First-principles data

Rh-vacancy-assisted migration of Rh-site Ta in fcc Rh (path: the lowest for long-range travel) was studied in r²SCAN (remark: a rival form or path lies close; the same calculation in PBEsol missed its lab check), where its activation volume for migration (positive when the barrier increases with pressure) equals 3.0 Å³, its biaxial strain sensitivity of the activation energy for migration, (111) plane, tension positive, signed minimum over orientations equals -99 meV/%, its strain derivative of the migration barrier for biaxial strain in the (111) plane (tensile positive), maximum over orientations equals -53 meV/%, its lowest (signed) strain coefficient of the migration energy among orientations, under uniaxial tension along [100] equals -132 meV/% and its highest change in migration barrier per unit tensile strain over all orientations, uniaxial stress along [100] equals 50 meV/%.
N-vacancy-assisted migration of N-site As in rocksalt TiN (path: the lowest for long-range travel) was studied in r²SCAN (remark: a rival form or path lies close; not checked against measurements), where its activation volume for migration (positive when the barrier increases with pressure) equals 6.7 Å³, its biaxial strain sensitivity of the activation energy for migration, (001) plane, tension positive, signed minimum over orientations equals -281 meV/%, its strain derivative of the migration barrier for biaxial strain in the (001) plane (tensile positive), maximum over orientations equals -150 meV/%, its lowest (signed) strain coefficient of the migration energy among orientations, under uniaxial tension along [100] equals -115 meV/% and its highest change in migration barrier per unit tensile strain over all orientations, uniaxial stress along [100] equals -8 meV/%.
Ga-vacancy-assisted migration of Ga-site Si in zincblende GaAs [F-43m] (path: the lowest for long-range travel, charge -2) was studied in r²SCAN (remark: this method missed its lab check), where its activation volume for migration (positive when the barrier increases with pressure) equals -0.8 Å³, its biaxial strain sensitivity of the activation energy for migration, (001) plane, tension positive, signed minimum over orientations equals -48 meV/%, its strain derivative of the migration barrier for biaxial strain in the (001) plane (tensile positive), maximum over orientations equals 108 meV/%, its lowest (signed) strain coefficient of the migration energy among orientations, under uniaxial tension along [110] equals -28 meV/% and its highest change in migration barrier per unit tensile strain over all orientations, uniaxial stress along [110] equals 59 meV/%.
Within r²SCAN, Zr-vacancy-assisted migration of Zr-site Ta in monoclinic ZrO2 (path: the lowest for long-range travel along one line, charge -3) (remark: a rival form or path lies close; not checked against measurements) is found to have an activation volume for migration (positive when the barrier increases with pressure) of -4.4 Å³, a slope of migration energy vs. tensile biaxial strain in the (001) plane of -13 meV/% and a dE_m/dε (uniaxial stress ∥ [100], tensile ε > 0) of 29 meV/%.
Within RPBE, interstitial B (B_{i}) diffusion in face-centered cubic Pt (path: the lowest for long-range travel) (remark: the same calculation in PBEsol missed its lab check) is found to have an activation volume for migration (positive when the barrier increases with pressure) of 2.9 Å³, a biaxial strain sensitivity of the activation energy for migration, (111) plane, tension positive, signed minimum over orientations of -225 meV/%, a strain derivative of the migration barrier for biaxial strain in the (111) plane (tensile positive), maximum over orientations of 34 meV/% and a dE_m/dε (uniaxial stress ∥ [100], tensile ε > 0) of -7 meV/%.
Interstitial Zn (Zn_{i}) diffusion in ZrHfO4 [Pc] (an ordered alloy, path: the lowest for long-range travel along one line, charge +2) was studied in PBEsol (remark: a rival form or path lies close; not checked against measurements), where its activation volume for migration (positive when the barrier increases with pressure) equals 1.3 Å³, its slope of migration energy vs. tensile biaxial strain in the (001) plane equals -51 meV/% and its dE_m/dε (uniaxial stress ∥ [100], tensile ε > 0) equals -47 meV/%.
Within r²SCAN, interstitial Cl (Cl_{i}) diffusion in wurtzite BeO (path: the lowest for long-range travel, charge -1) (remark: a rival form or path lies close; not checked against measurements) is found to have an activation volume for migration (positive when the barrier increases with pressure) of 1.0 Å³, a slope of migration energy vs. tensile biaxial strain in the (001) plane of -125 meV/%, a lowest (signed) strain coefficient of the migration energy among orientations, under uniaxial tension along [100] of -136 meV/% and a highest change in migration barrier per unit tensile strain over all orientations, uniaxial stress along [100] of 57 meV/%.
Within PBEsol, O-vacancy-assisted migration of O-site N in HfO2 [Pca2_1] (path: the lowest for long-range travel along one line, charge -1) (remark: a change of spin could lower the barrier; a rival form or path lies close; not checked against measurements) is found to have an activation volume for migration (positive when the barrier increases with pressure) of 2.4 Å³, a slope of migration energy vs. tensile biaxial strain in the (001) plane of 34 meV/% and a dE_m/dε (uniaxial stress ∥ [100], tensile ε > 0) of 24 meV/%.
Within RPBE, N-vacancy-assisted migration of N-site As in rocksalt ZrN (path: the lowest for long-range travel) (remark: a rival form or path lies close; not checked against measurements) is found to have an activation volume for migration (positive when the barrier increases with pressure) of 4.3 Å³, a biaxial strain sensitivity of the activation energy for migration, (001) plane, tension positive, signed minimum over orientations of -369 meV/%, a strain derivative of the migration barrier for biaxial strain in the (001) plane (tensile positive), maximum over orientations of 34 meV/%, a lowest (signed) strain coefficient of the migration energy among orientations, under uniaxial tension along [100] of -152 meV/% and a highest change in migration barrier per unit tensile strain over all orientations, uniaxial stress along [100] of 179 meV/%.
Within RPBE, Ti-vacancy-assisted migration of Ti-site Zn in α-Ti [P6_3/mmc] (path: the lowest for long-range travel within one plane) (remark: a rival form or path lies close; the same calculation in PBEsol missed its lab check) is found to have an activation volume for migration (positive when the barrier increases with pressure) of 2.3 Å³, a slope of migration energy vs. tensile biaxial strain in the (001) plane of -61 meV/%, a lowest (signed) strain coefficient of the migration energy among orientations, under uniaxial tension along [100] of -54 meV/% and a highest change in migration barrier per unit tensile strain over all orientations, uniaxial stress along [100] of 51 meV/%.
Cu migration by the vacancy mechanism in hcp Co [P63/mmc] (path: the lowest for long-range travel, on Co's site, paired with a vacancy of Co) was studied in PBEsol (remark: a rival form or path lies close; the same calculation in RPBE missed its lab check), where its activation volume for migration (positive when the barrier increases with pressure) equals 1.5 Å³, its slope of migration energy vs. tensile biaxial strain in the (001) plane equals -51 meV/%, its lowest (signed) strain coefficient of the migration energy among orientations, under uniaxial tension along [100] equals -44 meV/% and its highest change in migration barrier per unit tensile strain over all orientations, uniaxial stress along [100] equals 44 meV/%.
Interstitial Zn (Zn_{i}) diffusion in wurtzite AlN [P6_3mc] (path: the lowest for long-range travel within one plane, charge +2) was studied in r²SCAN (remark: a rival form or path lies close; not checked against measurements), where its activation volume for migration (positive when the barrier increases with pressure) equals 3.1 Å³, its slope of migration energy vs. tensile biaxial strain in the (001) plane equals 50 meV/%, its lowest (signed) strain coefficient of the migration energy among orientations, under uniaxial tension along [100] equals 16 meV/% and its highest change in migration barrier per unit tensile strain over all orientations, uniaxial stress along [100] equals 22 meV/%.
Interstitial H (H_{i}) diffusion in α-quartz SiO2 (path: the lowest for long-range travel along one line, charge -1) was studied in HSE06 (remark: a rival form or path lies close; not checked against measurements), where its activation volume for migration (positive when the barrier increases with pressure) equals -6.2 Å³, its slope of migration energy vs. tensile biaxial strain in the (001) plane equals 42 meV/%, its lowest (signed) strain coefficient of the migration energy among orientations, under uniaxial tension along [100] equals 16 meV/% and its highest change in migration barrier per unit tensile strain over all orientations, uniaxial stress along [100] equals 28 meV/%.
Cu vacancy (Va_{Cu}) diffusion in fcc Cu (path: a nearest-neighbour hop) was studied in PBEsol (remark: this method missed its lab check), where its activation volume for migration (positive when the barrier increases with pressure) equals 1.6 Å³, its biaxial strain sensitivity of the activation energy for migration, (111) plane, tension positive, signed minimum over orientations equals -25 meV/%, its strain derivative of the migration barrier for biaxial strain in the (111) plane (tensile positive), maximum over orientations equals -17 meV/%, its lowest (signed) strain coefficient of the migration energy among orientations, under uniaxial tension along [100] equals -60 meV/% and its highest change in migration barrier per unit tensile strain over all orientations, uniaxial stress along [100] equals 26 meV/%.
Within HSE06, interstitial H (H_{i}) diffusion in diamond cubic Si (path: the lowest for long-range travel, charge -1) (remark: the same calculation in r2SCAN missed its lab check) is found to have an activation volume for migration (positive when the barrier increases with pressure) of -0.6 Å³, a slope of migration energy vs. tensile biaxial strain in the (001) plane of 5 meV/%, a lowest (signed) strain coefficient of the migration energy among orientations, under uniaxial tension along [110] of -28 meV/% and a highest change in migration barrier per unit tensile strain over all orientations, uniaxial stress along [110] of 33 meV/%.
Au-vacancy-assisted migration of Au-site vanadium in Au [Fm-3m] (path: the lowest for long-range travel) was studied in PBEsol (remark: this method missed its lab check), where its activation volume for migration (positive when the barrier increases with pressure) equals 3.3 Å³, its biaxial strain sensitivity of the activation energy for migration, (111) plane, tension positive, signed minimum over orientations equals -26 meV/%, its strain derivative of the migration barrier for biaxial strain in the (111) plane (tensile positive), maximum over orientations equals -19 meV/%, its lowest (signed) strain coefficient of the migration energy among orientations, under uniaxial tension along [100] equals -60 meV/% and its highest change in migration barrier per unit tensile strain over all orientations, uniaxial stress along [100] equals 26 meV/%.
Cl migration by the interstitial mechanism in anatase TiO2 [I41/amd] (path: the lowest for long-range travel within one plane, charge -1) was studied in PBEsol (remark: a rival form or path lies close; not checked against measurements), where its activation volume for migration (positive when the barrier increases with pressure) equals -4.8 Å³, its slope of migration energy vs. tensile biaxial strain in the (001) plane equals -62 meV/%, its lowest (signed) strain coefficient of the migration energy among orientations, under uniaxial tension along [100] equals -75 meV/% and its highest change in migration barrier per unit tensile strain over all orientations, uniaxial stress along [100] equals 24 meV/%.
Na migration by the interstitial mechanism in theta-Al2O3 [C2/m] (path: the lowest for long-range travel along one line, charge +1) was studied in r²SCAN (remark: a rival form or path lies close; not checked against measurements), where its activation volume for migration (positive when the barrier increases with pressure) equals 1.0 Å³, its slope of migration energy vs. tensile biaxial strain in the (001) plane equals 3 meV/% and its dE_m/dε (uniaxial stress ∥ [100], tensile ε > 0) equals 30 meV/%.
Interstitial C (C_{i}) diffusion in hexagonal La2O3 (path: the lowest for long-range travel within one plane, charge -2) was studied in HSE06 (remark: a rival form or path lies close; not checked against measurements), where its activation volume for migration (positive when the barrier increases with pressure) equals 5.1 Å³, its slope of migration energy vs. tensile biaxial strain in the (001) plane equals 132 meV/%, its lowest (signed) strain coefficient of the migration energy among orientations, under uniaxial tension along [100] equals -51 meV/% and its highest change in migration barrier per unit tensile strain over all orientations, uniaxial stress along [100] equals 59 meV/%.
Within PBEsol, interstitial H (H_{i}) diffusion in rhombohedral perovskite AlLaO3 (path: the lowest for long-range travel, charge +1) (remark: rough, as the host's stress is far from linear; a rival form or path lies close; an unconfirmed saddle; not checked against measurements) is found to have an activation volume for migration (positive when the barrier increases with pressure) of 0.7 Å³, a slope of migration energy vs. tensile biaxial strain in the (001) plane of -1 meV/%, a lowest (signed) strain coefficient of the migration energy among orientations, under uniaxial tension along [100] of -102 meV/% and a highest change in migration barrier per unit tensile strain over all orientations, uniaxial stress along [100] of 61 meV/%.
F migration by the interstitial mechanism in wurtzite GaN [P63mc] (path: the lowest for long-range travel along one line, charge -1) was studied in HSE06 (remark: a rival form or path lies close; not checked against measurements), where its activation volume for migration (positive when the barrier increases with pressure) equals 2.3 Å³, its slope of migration energy vs. tensile biaxial strain in the (001) plane equals -231 meV/% and its dE_m/dε (uniaxial stress ∥ [100], tensile ε > 0) equals -79 meV/%.
Interstitial Mn (Mn_{i}) diffusion in cubic diamond (C) (path: the lowest for long-range travel, charge +1) was studied in HSE06 (remark: a doubtful electronic state; the same calculation in r2SCAN missed its lab check), where its activation volume for migration (positive when the barrier increases with pressure) equals 1.5 Å³, its biaxial strain sensitivity of the activation energy for migration, (001) plane, tension positive, signed minimum over orientations equals -120 meV/%, its strain derivative of the migration barrier for biaxial strain in the (001) plane (tensile positive), maximum over orientations equals -57 meV/%, its lowest (signed) strain coefficient of the migration energy among orientations, under uniaxial tension along [110] equals -143 meV/% and its highest change in migration barrier per unit tensile strain over all orientations, uniaxial stress along [110] equals 87 meV/%.
Within DD-r²SCAN, interstitial Br (Br_{i}) diffusion in zincblende SiGe [F-43m] (an ordered alloy, path: the lowest for long-range travel, charge +1) (remark: a rival form or path lies close; an unconfirmed saddle; not checked against measurements) is found to have an activation volume for migration (positive when the barrier increases with pressure) of 3.8 Å³, a biaxial strain sensitivity of the activation energy for migration, (001) plane, tension positive, signed minimum over orientations of -70 meV/%, a strain derivative of the migration barrier for biaxial strain in the (001) plane (tensile positive), maximum over orientations of 61 meV/%, a lowest (signed) strain coefficient of the migration energy among orientations, under uniaxial tension along [110] of -54 meV/% and a highest change in migration barrier per unit tensile strain over all orientations, uniaxial stress along [110] of 66 meV/%.
Within PBEsol, interstitial Fe (Fe_{i}) diffusion in monoclinic Ga2O3 (path: the lowest for long-range travel along one line, charge +2) (remark: a rival form or path lies close; not checked against measurements) is found to have an activation volume for migration (positive when the barrier increases with pressure) of -3.0 Å³.
Within r²SCAN, interstitial F (F_{i}) diffusion in wurtzite ZnO (path: the lowest for long-range travel within one plane, charge -1) (remark: a rival form or path lies close; not checked against measurements) is found to have an activation volume for migration (positive when the barrier increases with pressure) of 1.4 Å³, a slope of migration energy vs. tensile biaxial strain in the (001) plane of -29 meV/%, a lowest (signed) strain coefficient of the migration energy among orientations, under uniaxial tension along [100] of -38 meV/% and a highest change in migration barrier per unit tensile strain over all orientations, uniaxial stress along [100] of 21 meV/%.
Interstitial W (W_{i}) diffusion in c-BN (path: the lowest for long-range travel, charge +2) was studied in PBEsol (remark: a rival form or path lies close; not checked against measurements), where its activation volume for migration (positive when the barrier increases with pressure) equals -1.9 Å³, its biaxial strain sensitivity of the activation energy for migration, (001) plane, tension positive, signed minimum over orientations equals 52 meV/%, its strain derivative of the migration barrier for biaxial strain in the (001) plane (tensile positive), maximum over orientations equals 80 meV/%, its lowest (signed) strain coefficient of the migration energy among orientations, under uniaxial tension along [110] equals -6 meV/% and its highest change in migration barrier per unit tensile strain over all orientations, uniaxial stress along [110] equals 86 meV/%.
Within PBEsol, interstitial Cl (Cl_{i}) diffusion in rutile GeO2 (path: the lowest for long-range travel along one line, charge +1) (remark: a rival form or path lies close; not checked against measurements) is found to have an activation volume for migration (positive when the barrier increases with pressure) of -2.9 Å³, a slope of migration energy vs. tensile biaxial strain in the (001) plane of 120 meV/%, a lowest (signed) strain coefficient of the migration energy among orientations, under uniaxial tension along [100] of -9 meV/% and a highest change in migration barrier per unit tensile strain over all orientations, uniaxial stress along [100] of 68 meV/%.
Sn-vacancy-assisted migration of Sn-site Si in rutile SnO2 (path: the lowest for long-range travel along one line, charge -4) was studied in PBEsol (remark: a rival form or path lies close; not checked against measurements), where its activation volume for migration (positive when the barrier increases with pressure) equals 3.7 Å³, its slope of migration energy vs. tensile biaxial strain in the (001) plane equals -197 meV/%, its lowest (signed) strain coefficient of the migration energy among orientations, under uniaxial tension along [100] equals -40 meV/% and its highest change in migration barrier per unit tensile strain over all orientations, uniaxial stress along [100] equals -36 meV/%.
Si-vacancy-assisted migration of Si-site As in 4H-SiC (path: the lowest for long-range travel, charge +1) was studied in HSE06 (remark: a change of spin could lower the barrier; a rival form or path lies close; not checked against measurements), where its activation volume for migration (positive when the barrier increases with pressure) equals 10.4 Å³, its slope of migration energy vs. tensile biaxial strain in the (001) plane equals -150 meV/%, its lowest (signed) strain coefficient of the migration energy among orientations, under uniaxial tension along [100] equals -143 meV/% and its highest change in migration barrier per unit tensile strain over all orientations, uniaxial stress along [100] equals 107 meV/%.
Within r²SCAN, Ru-vacancy-assisted migration of Ru-site Zn in hcp Ru [P6_3/mmc] (path: the lowest for long-range travel) (remark: a rival form or path lies close; the same calculation in PBEsol missed its lab check) is found to have an activation volume for migration (positive when the barrier increases with pressure) of 1.9 Å³, a slope of migration energy vs. tensile biaxial strain in the (001) plane of -84 meV/%, a lowest (signed) strain coefficient of the migration energy among orientations, under uniaxial tension along [100] of -59 meV/% and a highest change in migration barrier per unit tensile strain over all orientations, uniaxial stress along [100] of 25 meV/%.
N-vacancy-assisted migration of N-site O in beta-Si3N4 (path: the lowest for long-range travel along one line, charge +2) was studied in HSE06 (remark: a rival form or path lies close; the pair may not be bound; not checked against measurements), where its activation volume for migration (positive when the barrier increases with pressure) equals 2.6 Å³, its slope of migration energy vs. tensile biaxial strain in the (001) plane equals 114 meV/%, its lowest (signed) strain coefficient of the migration energy among orientations, under uniaxial tension along [100] equals -8 meV/% and its highest change in migration barrier per unit tensile strain over all orientations, uniaxial stress along [100] equals 109 meV/%.
Ge-vacancy-assisted migration of Ge-site Te in α-Ge (path: the lowest for long-range travel, charge -2) was studied in PBEsol (remark: the same calculation in r2SCAN missed its lab check), where its activation volume for migration (positive when the barrier increases with pressure) equals -0.5 Å³, its biaxial strain sensitivity of the activation energy for migration, (001) plane, tension positive, signed minimum over orientations equals -4 meV/%, its strain derivative of the migration barrier for biaxial strain in the (001) plane (tensile positive), maximum over orientations equals 12 meV/%, its lowest (signed) strain coefficient of the migration energy among orientations, under uniaxial tension along [110] equals -24 meV/% and its highest change in migration barrier per unit tensile strain over all orientations, uniaxial stress along [110] equals 23 meV/%.